Calculated properties

r²SCAN run on tetragonal CaBe2N2 [I4/mcm, #140] finished: electron density-of-states effective mass = 0.90 mₑ, m*_e along the lightest axis = 0.34 mₑ, heaviest principal electron mass = 0.74 mₑ, energy separation to the next conduction band at the CBM = 2.59 eV, DOS effective mass m_d* for holes = 4.71 mₑ, lowest hole effective mass in any crystal direction = 1.82 mₑ
r²SCAN run on monoclinic La4Pt2Au [C2/c, #15] finished: density = 9.46 g cm⁻³, energy above the lowest-energy combination of other phases = 40 meV per atom, atomization energy per atom = 5.33 eV atom⁻¹, DOS at E_F = 0.94 per eV per atom
r²SCAN run on AlP [P42/mnm] finished: V/N = 22 Å3/atom
r2SCAN+D4 run on TaMoSe3Br [P3m1] finished: lowest hole effective mass in any crystal direction = 0.83 mₑ, energy separation between the highest and second-highest valence bands at the VBM k-point = 0.98 eV, hole effective mass averaged in the layer plane = 0.83 mₑ
HSE06 run on Cd3(BO3)2 [C2/m] finished: calculated bandgap = 2.6 eV
r²SCAN run on tetragonal Nb3Ga2 [P4/mbm, #127] finished: E_form = -0.4 eV atom⁻¹
anisotropic Eliashberg theory in PBEsol run on cubic IrInSn [F-43m, #216] finished: T_c (aniso. Eliashberg) = 1.3 K
r2SCAN, for the best-conducting or the mean polarisation run on 1T-TaS2 [P-3m1], wavelength: 1550, thickness: 10 (remark: above a zero of ε1 at 2.75 eV that is too damped to count) finished: lowest plasmon energy ħω_p (highest-conductivity or averaged polarization) = 21.73 eV
r²SCAN run on rhombohedral Pb2Pt3O8 [R-3m, #166] finished: magnetization M = 0.0 μB/atom
rev-vdW-DF2 run on orthorhombic ScAlSe3 [Cmc21, #36] finished: density = 4.12 g cm⁻³, energy above the lowest-energy combination of other phases = 16 meV per atom
r2SCAN+rVV10 run on orthorhombic NaTh2Se4S2 [Immm, #71] finished: E_form = -1.7 eV atom⁻¹
r2SCAN+rVV10 run on GaSbCl [P-3m1] finished: calculated bandgap = 0.6 eV
r²SCAN run on hexagonal Rb3Ta3O6(BO3)2 [P-62m, #189] finished: static relative permittivity = 61
r2SCAN+rVV10 run on monoclinic Bi2TaNbO8 [C2, #5] finished: V/N = 13 Å3/atom
HSE06 run on monoclinic Na5Co2Al3O10 [C2/m, #12] finished: calculated minimum direct band gap = 4.83 eV
HSE06 run on trigonal CaCdPCl [P-3m1, #164] finished: calculated bandgap = 2.4 eV
r2SCAN, from the optical spectrum run on orthorhombic CaNiGaGe [Cmcm, #63] finished: plasma frequency of the conduction electrons = 4.97 eV
rev-vdW-DF2 run on AgAlP2S6 [C2] finished: magnetization M = 0.0 μB/atom
r2SCAN, of the electrons alone, at long wavelengths run on cubic LaCl3 (lanthanum chloride) [Pm-3m, #221] finished: birefringence magnitude = 0.000, index of refraction (n) = 1.960; vs expt.: LaCl3 (P63/m): refractive index 1.9 (at 335 nm, at emission peak wavelength)
LDA run on trigonal Cs2PuCl6 (dicesium hexachloroplutonate) [P-3m1, #164] finished: inverse absorption coefficient α⁻¹ at 30.4 nm from time-dependent density functional theory = 68.0 nm, inverse absorption coefficient α⁻¹ at 58.4 nm from time-dependent density functional theory = 11.5 nm, TDDFT reflectance at 30.4 nm = 0.41 %, TDDFT reflectance at 58.4 nm = 10.3 %, ratio of the absorption depth at 30.4 nm to that at 58.4 nm = 5.9
r²SCAN run on InHS2 [Pmn21] finished: high-frequency dielectric constant = 6.68, min ω_opt(Γ) = 62 cm^-1, highest Γ-point phonon frequency including LO–TO splitting = 2274 cm^-1, average frequency ω_avg of the polar lattice vibrations = 102 cm^-1
r2SCAN+rVV10 run on trigonal Tl2SnAs2Se6 [P-3, #147] finished: static relative permittivity = 18
r2SCAN+rVV10 run on ScIrTe [F-43m] finished: V/N = 21 Å3/atom
Boltzmann equation in PET-MAD, on a structure that the potential relaxed and DFT didn't run on rhombohedral AlBO3 (aluminum orthoborate) [R-3c, #167], temperature: 300 finished: isotropic average of the lattice thermal conductivity κ_l at 300 K from MLP-based BTE calculations = 40.59 W/m-K, MLIP-BTE lattice thermal conductivity κ_L in the best-conducting direction at 300 K = 41.02 W/m-K, lattice thermal conductivity along the least conductive direction at 300 K (BTE, machine-learned potential) = 39.73 W/m-K, κ_ph anisotropy ratio (max/min, 300 K, MLFF + BTE) = 1.03, mean lattice contribution to the thermal conductivity at 300 K with all elements monoisotopic (Boltzmann equation, machine-learnt potential) = 41.17 W/m-K, average phonon linewidth as a percentage of frequency at 300 K from a BTE calculation with a machine learning potential (MLP) = 0.6 %
r2SCAN+rVV10 run on BaCuSb2 [P4/nmm] finished: width of the transparency window above the lowest plasmon = 0.00 eV, spectral width of the hyperbolic region = 0.92 eV, CIELAB chroma C*_ab = 21, lightness L* = 64, red–green coordinate a* = 21, b* = 2
r2SCAN+rVV10 run on tetragonal Ta2Te [P4/nmm, #129] finished: E_form = -0.3 eV atom⁻¹
phonons alone in r2SCAN, at 300 K run on trigonal ZrNiSiH [P3m1, #156] finished: mean free path of conduction electrons at 300 K with the r2SCAN meta-GGA = 3.2 nm
LDA run on cubic perovskite CsCaCl3 [Pm-3m] finished: inverse absorption coefficient α⁻¹ at 30.4 nm from time-dependent density functional theory = 52.6 nm, inverse absorption coefficient α⁻¹ at 58.4 nm from time-dependent density functional theory = 14.7 nm, TDDFT reflectance at 30.4 nm = 0.55 %, TDDFT reflectance at 58.4 nm = 6.1 %, ratio of the absorption depth at 30.4 nm to that at 58.4 nm = 3.6
r2SCAN+rVV10 run on cubic RhZnSb [F-43m, #216] finished: E_form = -0.3 eV atom⁻¹
r²SCAN run on Ge2SeS [Pmc21] finished: m_e* = 0.30 mₑ
r²SCAN run on BaGa2O4 [Ama2] finished: density = 5.12 g cm⁻³, energy above the lowest-energy combination of other phases = 11 meV per atom, atomization energy per atom = 5.17 eV atom⁻¹
r2SCAN, from the optical spectrum run on orthorhombic SrCd3 [Cmcm, #63] finished: plasma frequency of the conduction electrons = 4.63 eV